Compound  Space group  Case  Functional  Remark  Result
α-quartz SiO2  P3221  Sn on Si's site next to interstitial O, charge 0  r²SCAN  -  Bader atomic charge at a single O site (distance to defect centre: 1.0 Å) -0.63 e; Bader atomic charge at a single O site (distance to defect centre: 1.7 Å) -0.86 e; Bader atomic charge at a single O site (distance to defect centre: 2.3 Å) -1.43 e; Bader atomic charge at a single O site (distance to defect centre: 2.4 Å) -1.42 e; Bader atomic charge at a single O site (distance to defect centre: 2.5 Å) -1.42 e; Bader atomic charge at a single Si site (distance to defect centre: 2.8 Å) 3.22 e
gaseous Si(nPr)Cl3  -  -  PBE0-D3(BJ)  -  μ 2.25 D; HOMO level -8.91 eV; calculated ΔE_HOMO-LUMO 8.52 eV; zero-point vibrational energy 262.5 kJ mol⁻¹; S°(298 K) 413 J/(mol K); harmonic frequency of the strongest IR band 599 cm^-1
polar orthorhombic (Pca21) Hf0.5Zr0.5O2 with Mg on 3.12% of the cation sites and compensating vacancies on 1.56% of the O sites  -  (001) film at -3% biaxial strain, one quasi-random Zr16Hf15MgO63 cell, uniform polarization reversal with the polar and spacer layers swapping roles  HSE06 on r2SCAN+rVV10 geometries  not checked against measurements  polarization reversal barrier 62.1 meV per formula unit
SiO2 on Si0.75Ge0.25(110) biaxially strained to the Si lattice constant  -  interstitial O (charge 0; 0.3 Å into the Si0.75Ge0.25 from the interface; nearest its centre are O at 0.0 Å, Si at 1.6 Å and Si at 1.6 Å) in a stack  PBEsol on HSE06 geometries  atoms' shifts narrowly missed their lab check; one small model of the interface  mean defect-induced chemical shift of the silicon 2p binding energy (initial state, 2 atoms at 1.6 Å from the defect centre) 0.17 eV; defect-induced O 1s core-level binding-energy shift without final-state effects, for an individual atom 2.5 Å from the defect centre -0.03 eV; defect-induced O 1s core-level binding-energy shift without final-state effects, for an individual atom 2.6 Å from the defect centre -0.06 eV; defect-induced Si 2p core-level binding-energy shift without final-state effects, for an individual atom 3.1 Å from the defect centre -0.16 eV; defect-induced O 1s core-level binding-energy shift without final-state effects, for an individual atom 3.2 Å from the defect centre 0.01 eV; defect-induced Si 2p core-level binding-energy shift without final-state effects, for an individual atom 3.2 Å from the defect centre -0.08 eV
non-crystalline InGaZnO4  -  Ga atom (bonded to 4 O; 3.99 Å from the defect) (the lower in coupling of 2 such) at an O vacancy (charge 0; the missing O was bonded to 1 In, 1 Ga and 2 Zn; nearest metals Ga at 1.8 Å, In at 2.3 Å, Zn at 2.5 Å, Zn at 2.5 Å and Zn at 3.2 Å)  LAK on r2SCAN geometries  such values missed their lab check; a learned potential made the glass  ⁷¹Ga C_Q 7.9 MHz
gas-phase dissociative electron attachment e⁻ + SiI(NMe2)3 → SiI(NMe2)2 + NMe2⁻  -  -  PBE0-D3(BJ)//ωB97X-D3(BJ)  not checked against measurements  thermochemical threshold at 0 K 3.47 eV
m-hafnium oxide  -  rhodium interstitial (Rh_i), M_tot = 1 μ_B at q = 0, M_tot = 0 μ_B at q = -1  HISS  one charge is never the lowest (negative U); a lower electronic state was found; one vibration describes it poorly; such values missed their lab check  electron–phonon coupling strength (Huang–Rhys factor) in charge state 0, from the geometry of charge state -1 67; effective phonon energy at charge 0, 0/-1 configuration coordinate 17 meV; electron–phonon coupling strength (Huang–Rhys factor) in charge state -1, from the geometry of charge state 0 95; effective phonon energy at charge -1, 0/-1 configuration coordinate 19 meV
scandium-doped wurtzite AlN (20.8% of cation sites)  -  cell and ions relaxed to zero stress, single Al38Sc10N48 SQS cell  r2SCAN+rVV10  -  longitudinal wave velocity along the c axis at constant electric displacement 9.69 km/s
step CuH* + H* ⟶ H2* + Cu* on the Cu(111) slab  -  -  harmonic transition-state theory on RPBE//rev-vdW-DF2  -  log10 of the forward reaction rate per site in s⁻¹ at unit coverages and 200 °C 6.1; log10 of the forward reaction rate per site in s⁻¹ at unit coverages and 300 °C 7.5; log10 of the forward reaction rate per site in s⁻¹ at unit coverages and 400 °C 8.4; log10 of the reverse rate constant in s⁻¹ at 300 °C, per site at unit coverages 3.5
Re(0001) with 3.8 F/nm² on the terrace  -  etch step *ReF3 + *F → ReF4(g) (the Re is an adatom, and takes F from the terrace), 1.05 nm² surface cell  r2SCAN+rVV10  not checked against measurements; the open-shell product is less sure  ΔE_rxn including desorption of the products 4.33 eV; desorption energy of the gaseous product relative to its most stable adsorbed state found 4.13 eV
gas-phase reaction [Mg(OtBu)2]2 → 2 Mg(OtBu)2  -  -  ωB97M-V//PBE0-D3(BJ)  not checked against measurements  reaction enthalpy for dissociation at 298 K 299.9 kJ mol⁻¹; Gibbs energy change on reaction at 298 K and 1 bar 242 kJ mol⁻¹; Gibbs energy change on reaction at 500 K and 1 bar 199 kJ mol⁻¹; Gibbs energy change on reaction at 700 K and 1 bar 158 kJ mol⁻¹
TaN (tantalum nitride)  P-6m2, #187  freestanding 0.62-nm-diameter nanowire oriented along the [0001] direction, 8 atoms/cell, cell formula Ta4N4, 300 K, I ∥ wire axis  PBEsol on rescaled r2SCAN geometries  not checked against measurements; partly reconstructed from the ideal cut  ballistic conductance 2.47 G₀; ballistic conductance normalised to cross-sectional area 0.646 ×10¹⁵ S/m²; Sharvin conductance per unit area relative to the bulk value 20.2; σ/σ_bulk (same constant τ) 36.0; max(Gup, G_down)/G_total in the ballistic limit 50 %
pseudomorphic Rh/Re(0001)  -  1 ML film  r2SCAN+rVV10  -  E_vac − EF 4.45 eV; closest film–substrate contact to Re, first film layer 2.61 angstrom; QTAIM (Bader) charge per atom of the first layer -0.26 e; abs(μ_spin) per atom (Hirshfeld, top layer) 0.00 Bohr magnetons; surface-layer d-band centre with respect to the Fermi level -2.17 eV
polar orthorhombic (Pca21) HfO2 with Sc on 6.25% of the cation sites and Nb on 6.25% of the cation sites  -  σ = 0, Hf28Sc2Nb2O64 SQS (one configuration), monodomain, direction 1 = longest axis, direction 3 = +P defined from the fluorite structure  r2SCAN+rVV10  not checked against measurements  stiffness coefficient C44 96 GPa; stiffness coefficient C55 96 GPa; stiffness coefficient C66 138 GPa
bare GaAs(111)B-(2×2)  -  reaction In(CH3)3(g) → In(CH3)2* + CH3* (dissociative adsorption) at two atoms of one trimer (bare As and bare As), 1.66 nm² surface cell  HSE06-D3(BJ)//r2SCAN+rVV10  r2SCAN+rVV10 missed its lab check on barriers  transition-state energy relative to the adsorbed state 1.26 eV; transition-state energy relative to the separated reactants 0.50 eV; energetic span of the reaction path (largest rise from any state to a later one) 1.26 eV
gaseous CBrI⁺  -  doublet, cation of: bromoiodomethylene  ωB97X-D3(BJ)  -  E_ZPE 0.107 eV
Y,Si-codoped t-ZrO2 (P42/nmc) with 6.25% Y and 3.12% Si on the cation sublattice and 1.56% of O sites vacant for charge compensation  -  cell and ions relaxed to zero stress, single Zr29Y2SiO63 SQS cell  r2SCAN+rVV10  not checked against measurements  calculated E_gap (counting any defect levels) 4.58 eV
amorphous In-Ga-Zn oxide (In:Ga:Zn = 2:1:2)  -  O atom (bonded to 1 In, 1 Ga and 1 Zn; 2.66 Å from the defect) at interstitial H (charge -1; as a hydroxyl; nearest metals Ga at 2.5 Å, Ga at 2.6 Å, Zn at 2.7 Å, Zn at 2.7 Å and Zn at 3.0 Å)  HSE06 on r2SCAN geometries  such values missed their lab check; a learned potential made the glass; it may ionize in a larger cell; metals trap two of the electrons, and in HSE06 such forms are almost never as stable as charge +1; includes a lasting rearrangement of the glass  electric quadrupole coupling constant C_Q of the O-17 nucleus 4.70 MHz
clean Ru(0001) surface  -  HfCl4 adsorbed on a full inhibitor layer of butanoic acid (bound by nPrCOOH → C4H7O2* + ½ H2; 6.3 per nm²), at a gas pressure of 10 Pa, in a 1.57 nm² simulation cell  transition-state theory on optB88-vdW//r2SCAN+rVV10  not checked against measurements; with estimated vibrations  base-10 logarithm of the equilibrium fractional coverage of the intact adsorbate at 250 °C, without reactions -9.1
H-covered AlN(10-10) at a coverage of 6.5 H atoms/nm², starting from the clean surface  -  removal of one surface atom as NH3(g), 0.93 nm² surface cell  HSE06//r2SCAN+rVV10  not checked against measurements; an upper bound  E_rem, lowest value among the sites found, any ligands sourced from the surface 5.68 eV
Ge on Si's site with added H near the interface of amorphous SiO2 on amorphous InGaZnO4 (model 2)  -  z = 2.5 Å into amorphous SiO2, with z = 0 at interface 1  r²SCAN  one site in one model; shallow levels aren't counted  thermodynamically stable charge state for all Fermi levels in the gap of amorphous InGaZnO4 1 e
oxygen vacancy in amorphous gallium–zinc oxide (Ga:Zn atomic ratio 1:5)  -  N = 150 atoms, sample 1  HISS + transition-state theory with r2SCAN prefactors  a learned potential made the glass; not checked against measurements  common logarithm of the defect's effective diffusion coefficient in cm² s⁻¹, 100 °C, EF = EC, trapping at charge 0 included -27.4; common logarithm of the defect's effective diffusion coefficient in cm² s⁻¹, 200 °C, EF = EC, trapping at charge 0 included -21.7; common logarithm of the defect's effective diffusion coefficient in cm² s⁻¹, 300 °C, EF = EC, trapping at charge 0 included -17.9; common logarithm of the defect's effective diffusion coefficient in cm² s⁻¹, 400 °C, EF = EC, trapping at charge 0 included -15.2
amorphous phase of In-Ga-Zn-O with 2:1:1 cation stoichiometry  -  In atom (bonded to 5 O at 2.08 to 2.29 Å), undefected host, quenched structure no. 5  LAK on r2SCAN geometries  such values missed their lab check, which had only other elements; a learned potential made the glass  nuclear quadrupole interaction constant C_Q(¹¹⁵In) 116 MHz
zinc-blende SiGe  F-43m, #216  vacancy–hydrogen complex (V_Si–H_i), chemically ordered alloy, most stable configuration at every charge state  r²SCAN  not checked against measurements  ΔV_rel (q = +1, EF = EV) -2.6 Å3; relaxation volume in charge state +1 with the Fermi level at the conduction band minimum -5.4 Å3; change in formation energy per unit tensile biaxial strain in the (001) plane for charge state +1 with the Fermi level at the valence band maximum 18 meV/%; minimum ∂E_form/∂ε over orientations, uniaxial tension along [110] with lateral relaxation, charge state +1, Fermi level at Ev -38 meV/%; maximum strain derivative of the defect formation energy over orientations, uniaxial tension along [110], charge state +1, Fermi level at the VBM 55 meV/%